DFT results

ordered Hf0.75Ti0.25O2 (P4/mmm) / GGA-PBE (remark: doubtful) / average electron effective mass: 2.11 m₀
AgAlB4C4 (P2/m), -1% [001] uniaxial strain / GGA-PBE / total energy per atom referenced to zero strain: 0.506 meV/atom / stress along the uniaxial loading direction (positive for tension): -1.164 GPa
Pb3ZrTi2O9 (P4mm), (001)-plane biaxial strain: +1% / GGA-PBEsol / average electron effective mass: 0.81 m₀
wurtzite magnesium telluride, (0001)-plane biaxial strain: -1% / GGA-PBE / out-of-plane strain normal to (0001): 0.833 %
Sn5ZnO6 (Pmm2) / PET-OMat-S+D3(BJ) (machine-learned potential) / V/N: 17.2 A^3/atom
AgMo3 (P4/mmm) / GGA-PBEsol / ρ: 10.43 g/cm³ / average nearest-neighbor distance ⟨dNN⟩: 2.710 angstrom / lattice parameter a: 3.271 angstrom / length of lattice vector c: 5.887 angstrom / mean bond length between the Ag site and its 8 nearest neighbours: 2.812 angstrom
Mg2Cu3O5 (R3m) / GGA-PBE / density of electronic states g(E) within roughly 0.2 eV on either side of the Fermi level: 0.742 states/eV per atom
ordered AsSbSe1.5Te1.5 (Cm) / PBE+D3(BJ) / V/N: 26.7 A^3/atom
ordered W0.5Mo0.5O3 (P4mm), (001)-plane biaxial strain: -1.6% / HSE06@PBE / theoretical smallest direct gap: 1.811 eV
MoVN2 (P4/mmm) / GGA-PBEsol / density of electronic states g(E) within roughly 0.2 eV on either side of the Fermi level: 0.748 states/eV per atom / avg. Fermi velocity vF: 4.279 10⁵ m/s
Si2GeO6 (C2), +1.6% (010) biaxial strain, out-of-plane dimension fixed / MACE-MPA-0 (machine-learned potential) / lowest optical phonon frequency at Γ (imaginary shown as negative): 105.3 cm-1
BiAsN2F2 (C2/c), applied [001]–[010] shear of +1.5% / PBE+D3(BJ) (remark: doubtful: the k-points may have missed a band edge, or a crossing of bands) / average electron effective mass: 0.83 m₀